Simulation summary

Cd2AlNS2 (space group Cmc21) by DFT-PBEsol → formation energy per atom -0.7 eV/atom
tetragonal Ag6AuZnSc4 (space group I4mm, No. 107) by PET-OMat-S (machine-learned potential) → mean atomic volume 19 Å3/atom